Calculated properties

Formula  Symmetry  System  Method  Remark  Result
clean Cu(111)  -  C atom (in CH3N; bonded to 3 H and N) of the adsorbed product of the step NMe2* → NMe* + CH3* (earlier: NMe2 is adsorbed alone), areal coverage of 1.14 per square nanometer  PBEsol ΔSCF on r²SCAN+rVV10 geometries  not checked against measurements; the product may have lower forms  core-level C 1s binding-energy shift (relative to C bonded to 3 H and N in gaseous HNMe2, after adding the adsorbate-free surface's work function) -1.54 eV
amorphous Ga-Zn-O with Ga:Zn = 2:1  -  Zn atom (bonded to 4 O; 3.99 Å from the defect) at interstitial H (charge -1; as H on metal; nearest metals Zn at 1.7 Å, Ga at 1.7 Å, Ga at 3.2 Å, Ga at 3.3 Å and Ga at 3.4 Å)  r²SCAN  not checked against measurements; a learned potential made the glass; usually not the lowest form at this charge; includes a lasting rearrangement of the glass; without the cell's charged background, about 0.2 eV higher per unit of positive charge; with the core hole its sign may differ  initial-state Zn 1s binding-energy shift (relative to its element's mean in the defect-free film) -0.04 eV; initial-state Zn 1s binding-energy shift (relative to the same atom without the defect) -0.10 eV
O on N's site with added H near the interface of pseudomorphic Al0.25Ga0.75N on GaN(0001)  -  3.4 Å into the Al0.25Ga0.75N from interface 1, the Ga face, (0001), of GaN against Al0.25Ga0.75N  HSE  one site in one model  net spin moment (charge state 0) 0.00 μB
the reaction CO* → C* + O* on Ir(211) precovered with 9.1 CO per nm²  -  1.09 nm² cell  r²SCAN+rVV10//rev-vdW-DF2  the same calculation in rev-vdW-DF2 missed its lab check on clean surfaces' barriers  activation barrier from the adsorbed reactant 2.84 eV; reverse activation barrier from the separately adsorbed products 1.23 eV; energy of the transition state relative to the gas-phase reactant 0.98 eV; energy of the transition state less that on the clean surface, both relative to the gas 1.59 eV
monoclinic HfO2  -  Vac_O–Ba_Hf pair, oxygen site having 3 hafnium neighbours, mean distance 2.08 Å, excess of spin-up over spin-down worth 1 μB at charge +1 and 0 μB at charge 0  HISS  one charge is never the lowest (negative U); the host also self-traps holes; such values missed their lab check  vertical photoionization energy (hole release from charge +1) 2.64 eV
atomic hydrogen adsorbed on the Ru(10-15) surface at a cyclopentadienyl precoverage of 1.8 nm⁻²  -  supercell area of 1.69 nm²  rev-vdW-DF2  this method missed its lab check on clean surfaces; the clean surface's cell may differ in width  change in adsorption energy from the clean surface (positive if weaker) 0.00 eV
Me-amd release from adsorbed SiH3N(C(CH3)(NCH3))(CH3) to give adsorbed Me-amd and adsorbed SiH3 on Ni/Si-terminated NiSi(010) (axes b < a < c)  -  Me-amd: N,N'-dimethylacetamidinate  rev-vdW-DF2  this method missed its lab check; it probably has a faster way to split  activation barrier from the adsorbed reactant 0.39 eV; energy of the transition state relative to the gas-phase reactant -1.71 eV
amorphous Al2O3 with 7.2 OH per nm²  -  surface Al atom (bonded to 4 O, and to N of the adsorbate; 1.7 Å below the adsorbate-free surface's top heavy atom) beside intact adsorbed Zr(NEtMe)4, coverage 0.45 per nm²  r²SCAN+rVV10  one small patch, and a learned potential made the glass; the surface is metastable, as it has a lower form; at best metastable, as a reacted form is lower; a bond of the surface opens  shortest bond length Al-O 1.83 Å; longest bond length Al-O 1.97 Å; bond length Al-N (to the adsorbate) 1.96 Å
first transition structure for solution-phase (water) oxidation of the Si–Ge linkage of Si(GeH3)2(OH)–GeH3, a cluster model of SiGe, by H2SO5  -  3 further explicit waters, etchant at 1 mol/L, its parts already together, multistep oxidation; at this point: Si-O forms and 2 H transfers  B3LYP-D4/C-PCM  -  Si-Ge distance (bond to the leaving group) 2.397 Å; magnitude of the imaginary frequency 295 cm-1; Si-O distance (forming bond) 1.933 Å; angle between the forming bond and the bond to the leaving group 94 degrees
wurtzite AlN  P63mc  Na on Al's site, net spin 2 μB at charge +2 and 3 μB at charge +1  HISS  the spin is unsure; may be a broken-symmetry spin state; the carrier changes its orbital on the way; such barriers missed their lab check, and real ones can be far lower  classical capture barrier from the configuration-coordinate curves (hole capture at charge +1) 0.01 eV; Marcus capture barrier (hole capture at charge +1) 0.01 eV
reaction of SiF(OH)2(CH3) with NH2OH in water to give CH4 and SiF(OH)2(ONH2)  -  non-ionized species at 1 mol·L⁻¹ in pure water, solvent not modeled explicitly  ωB97M-V/SMD//B3LYP-D4  checked against only a few measurements  Gibbs energy of reaction at 25 °C -78.4 kJ/mol; electronic energy of reaction -80.7 kJ/mol
intermediate in the aqueous cleavage of the Si-H bond of SiH2(OH)-H by water  -  3 further explicit waters, in pure water, associative path; at this point: adduct  B3LYP-D4/C-PCM  -  Si-H distance (bond to the leaving group) 1.499 Å
gas-phase dissociation SeCl(OtBu) → SeCl + OtBu  -  -  PBE0-D3(BJ)//ωB97X-D3(BJ)  not checked against measurements  bond dissociation energy at 0 K 2.30 eV
α-cristobalite SiO2(101) with a surface OCH3 density of 4.9 nm⁻²  -  C atom (in CH3AlCl; bonded to 3 H and Al) of reacted AlMe2Cl (split into CH3AlCl (on O) and C2H6 (with CH3 from the slab, with no bond to the surface)), areal coverage of 0.61 per square nanometer  r²SCAN ΔSCF on r²SCAN+rVV10 geometries  not checked against measurements; other products may be lower  core-level C 1s binding-energy shift (relative to C bonded to 3 H and Al in gaseous AlMe2Cl) -1.92 eV; initial-state part of the C 1s shift (relative to C bonded to 3 H and Al in gaseous AlMe2Cl) -1.22 eV; final-state (screening) part of the C 1s shift (relative to C bonded to 3 H and Al in gaseous AlMe2Cl) -0.70 eV
hydrogen-passivated Si(100)-2×1 surface with one hydrogen atom on each dimer atom  -  etch step (*Si)2(*SiH)SiF + HF(g) + H2O(g) → (*Si)2SiF2 + *SiH2 + H2O(g) (HF breaking the Si-Si dimer bond, with H2O as the proton's relay; biaxially strained by +2%), cell area 1.23 nm²  HSE06-D3(BJ)//r²SCAN+rVV10  not checked against measurements  co-adsorption energy of both molecules before reaction (negative if bound) -0.85 eV
clean GaAs(110) surface  -  O atom (bonded to 3 Ga of the surface) of reacted N2O (split into N2 (with no bond to the surface) and O (on Ga)), areal coverage of 0.74 per square nanometer  HSE06 ΔSCF on r²SCAN+rVV10 geometries  not checked against measurements; other products may be lower  core-level O 1s binding-energy shift (relative to O bonded to N in gaseous N2O) -6.67 eV
bare monoclinic ZrO2(-111)  -  C atom (bonded to O, and to Zr of the surface) of intact adsorbed CO, coverage 0.75 per nm²  PBEsol ΔSCF on r²SCAN+rVV10 geometries  its lab check passed, but had no case like this; less sure, as electrons probably drifted into a level that the hole pulls down  core-level C 1s binding energy (from the vacuum level of the adsorbate-free surface, calibrated to one measured line) 293.56 eV
clean Nb(110) surface after uptake of 13.0 I atoms/nm²  -  0.92 nm² supercell  r²SCAN+rVV10  a rebuilt layer, which a real surface needn't reach; this method missed its lab check on level shifts  work function 4.92 eV; change in work function from the unmodified surface 0.23 eV
otherwise clean Ge(001)-(2×1) surface  -  reaction SnH3* → SnH2* + H* (decomposition of an adsorbed fragment; the group's H moves to a surface Ge atom that is bonded to its site, and its Sn atom bonds to a surface Ge atom that is bonded to its site) at neighbouring atoms of two dimers in one row (Ge-SnH3 and Ge-H), 2.56 nm² supercell  transition-state theory on rev-vdW-DF2//r²SCAN+rVV10  r2SCAN+rVV10 missed its lab check on barriers; a state with two lone dangling bonds may have a lower, spin-polarized form  log10 of the rate constant of crossing the barrier in s⁻¹ (300 °C) 10.4; log10 of the rate constant of crossing the barrier in s⁻¹ (400 °C) 10.7; log10 of the rate constant of crossing the barrier in s⁻¹ (500 °C) 10.9
amorphous In-Ga-O with In:Ga = 2:1  -  In atom (bonded to 6 O; 3.84 Å from the defect) at interstitial H (charge +1; as a hydroxyl; nearest metals Ga at 2.2 Å, Ga at 2.5 Å, In at 2.7 Å, In at 2.8 Å and Ga at 2.8 Å)  LAK on r²SCAN geometries  such values missed their lab check, which had only other elements; a learned potential made the glass  quadrupole coupling C_Q of ¹¹⁵In 193 MHz
amorphous Ga-Zn-O with Ga:Zn = 5:1  -  O atom (bonded to 2 Ga and 1 Zn; 3.61 Å from the defect) at an O vacancy (charge 0; the missing O was bonded to 3 Ga; nearest metals Ga at 1.5 Å, Ga at 1.7 Å, Ga at 2.4 Å, Ga at 3.1 Å and Ga at 3.4 Å)  r²SCAN  not checked against measurements; a learned potential made the glass; with the core hole its sign may differ  initial-state O 1s binding-energy shift (relative to its element's mean in the defect-free film) 0.20 eV; initial-state O 1s binding-energy shift (relative to the same atom without the defect) 0.06 eV
MoF5(ads) → MoF4(ads) + F(ads) on Si-terminated Mo3Si(110), N(CH3)2-precovered at 3.0 nm⁻²  -  supercell area of 1.35 nm²  optB88-vdW//rev-vdW-DF2  the same calculation in rev-vdW-DF2 missed its lab check on clean surfaces' barriers; the layer rearranges into a higher form than its reference, and a lower one may exist  activation barrier from the adsorbed reactant 0.23 eV; energy of the transition state relative to the gas-phase reactant -2.47 eV; energy of the transition state less that on the clean surface, both relative to the gas 0.22 eV
the reaction cyclo[CH2CH2CH2CH2CH]* → cyclo[CH2CH2CH2CHCH]* + H* on Al/Ru-terminated RuAl(110)  -  -  harmonic transition-state theory on optB88-vdW//rev-vdW-DF2  the same calculation in rev-vdW-DF2 missed its lab check on barriers  log10 of the forward rate constant in s⁻¹ (200 °C) 12.9; log10 of the forward rate constant in s⁻¹ (300 °C) 12.9; log10 of the forward rate constant in s⁻¹ (400 °C) 13.0; log10 of the backward rate constant in s⁻¹ (300 °C, per site at unit coverages) 8.0
amorphous phase of In-Ga-Zn-O with 4:1:1 cation stoichiometry  -  In atom (bonded to 5 O; 3.92 Å from the defect) at an O vacancy with one H 4.0 Å away (charge -1; as H on metal; the missing O was bonded to 4 In; the metals nearest to the vacant site are In at 1.7 Å, In at 1.9 Å, In at 2.0 Å, Zn at 3.7 Å and Ga at 3.8 Å)  HSE06 on r²SCAN geometries  such values missed their lab check, which had only other elements; a learned potential made the glass; metals trap two of the electrons, and in HSE06 such forms are almost never as stable as charge +1  quadrupole coupling C_Q of ¹¹⁵In -159 MHz
interstitial O in amorphous InGaZnO4 (cooling rate of 270 × 10¹² K/s)  -  at a site where it rests at charge 0 as a peroxide ion, with O bonded to Zn at 2.00 Å, In at 2.09 Å, and O bonded to In at 2.12 Å, Zn at 2.27 Å, Zn at 2.32 Å  DD-PBE0  a learned potential made the glass; not checked against measurements, and a related check on crystals missed; a single hole may be bound too weakly; one site in one model; includes a lasting rearrangement of the glass  effective correlation energy U 0.05 eV
Sn/Rh(100), single adatom at a close-packed step  -  -  transition-state theory on PBEsol  the same calculation in r2SCAN+rVV10 missed its lab check on barriers  rate per path of descending the step by a hop (25 °C) 4.8e-07 s⁻¹; rate per path of descending the step by a hop (100 °C) 0.0028 s⁻¹; rate per path of descending the step by a hop (250 °C) 55 s⁻¹; rate per path of descending the step by a hop (400 °C) 13000 s⁻¹
rutile TiO2  P4_2/mnm  Mn_Ti, -1 charge state, total spin 2, close to D2h  r²SCAN on HSE06 geometries  -  net spin on all the Mn atoms 3.62 electrons; net spin on all the O atoms 0.10 electrons; net spin on all the Ti atoms 0.27 electrons
bare Ta(110)  -  ordered monolayer of the phosphonic acid C18H39O3P (R-PO(OH)2 → RPO3* + H2, R = octadecyl), 5.21 molecules per nm², 2 per cell  BEEF-vdW on rev-vdW-DF2 geometries  this kind of calculation missed its lab check; such changes were mostly too negative  change in work function on coating -2.84 eV
bulk NiO crystal  Fm-3m  etch reaction NiO(s) + 2 HCl(g) + 2 NH3(g) → NiCl2(NH3)2(g) + H2O(g)  ωB97M-V//r²SCAN+rVV10  only r2SCAN+rVV10 has a lab check's verdict; another spin state is close in energy  overall reaction energy per atom removed -1.21 eV
layered hexagonal (held flat) GaN with Lu on 33.3% of the cation sites  -  clamped to the wurtzite phase's (0001) plane at +3% biaxial strain, one quasi-random Ga32Lu16N48 cell  HSE06 on r²SCAN+rVV10 geometries  this method missed its lab check  calculated band gap (counting any defect levels) 2.38 eV
amorphous In-Zn-O with In:Zn = 1:3  -  Zn atom (neighbours O at 1.85, 1.90 and 1.94 Å; nearest metal Zn at 2.73 Å; 2.59 Å from the defect) at an O vacancy (charge +2; the missing O was bonded to 1 In and 3 Zn; nearest metals Zn at 2.3 Å, In at 2.3 Å, Zn at 2.6 Å, Zn at 2.7 Å and Zn at 2.7 Å)  HSE06 on r²SCAN geometries  such values missed their lab check; a learned potential made the glass  quadrupole coupling C_Q of ⁶⁷Zn 51.9 MHz; field-gradient asymmetry η 0.55
the reaction Si2H6* + F* → SiH3SiH2* + HF* on Si-terminated IrSi(011) (axes b < a < c) precovered with 5.1 F per nm²  -  1.57 nm² cell  harmonic transition-state theory on rev-vdW-DF2  this method missed its lab check on clean surfaces' barriers; a bond is so stretched that an adsorbate may be little more than its pieces; the barrier may be too high, as the path starts above the reactants' lowest state; the saddle has no imaginary mode on a rigid slab; DFT didn't follow the whole path  log10 of the backward rate constant in s⁻¹ (300 °C, per site at unit coverages) -6.2